Computed values

Compound & Case & Method & Remark & Result \\
\hline
Ge(110):H (1 H on each outermost Ge) & recoil ejection of GeH from the surface, COM kick to GeH along the outward normal, 3 Ge-Ge bonds to slab, group's Ge at depth 1.26 Å from topmost atom, A_cell = 1.36 nm², T = 0 K & r2SCAN & Bader's method divides the host's own bonds unreliably & Bader charge of the kicked Ge (before the kick) 0.28 e; mean Bader charge of the Ge bonded to it (before the kick) 0.19 e \\
Si0.5Ge0.5(100)-(2×1):Cl surface with one Cl bonded to each dimer atom & recoil ejection of GeCl from the surface, kick along the outward normal to the group GeCl as a whole, which has 2 Ge-Ge and 1 Ge-Si bonds to the surface and whose Ge lies 2.05 Å below the highest atom, 1.22 nm² cell at 0 K & r2SCAN & Bader's method divides the host's own bonds unreliably & Bader charge of the kicked Ge (before the kick) 0.40 e; mean Bader charge of the Ge bonded to it (before the kick) -0.20 e; mean Bader charge of the Si bonded to it (before the kick) 0.89 e \\